crystal	symmetry	system	functional	shortest Au-Au distance (among the unstrained crystal's neighbours, at the highest stress) [Å]	longest Au-Au distance (among the unstrained crystal's neighbours, at the highest stress) [Å]	shortest Au-Sn distance (among the unstrained crystal's neighbours, at the highest stress) [Å]	longest Au-Sn distance (among the unstrained crystal's neighbours, at the highest stress) [Å]
hexagonal SnAu	No. 194	NiAs-type phase, stretched in the [0001] direction under uniaxial stress conditions	DFT (r2SCAN)	2.99	2.99	2.88	2.88